Computed values

Q: What does r²SCAN with semicore states give for an O atom (bonded to 2 In, 1 Ga and 1 Zn at 1.92 to 2.25 Å) in amorphous InGaZnO4 with a low mass density of 4.75 g cm⁻³ (quenched structure 4, no defects) (remark: such values missed their lab check; a learned potential made the glass)?
A: The ¹⁷O quadrupolar coupling constant C_Q is 2.48 MHz.